Computed values

compound & functional & remark & result \\
\hline
Rh(C$_{2}$H$_{4}$)Cl$_{2}$ adsorbate on the Al/Rh-terminated RhAl(110) facet & rev-vdW-DF2 & some starts fell apart, so it may be short-lived & d(C–C) in the adsorbate 1.39 Å; d$_{max}$(Rh-Cl) within the adsorbate 2.42 Å \\
CH3CH2CH2CH3 adsorbed on Ru(0001) & rev-vdW-DF2 & - & d(C–C) in the adsorbate 1.52 Å \\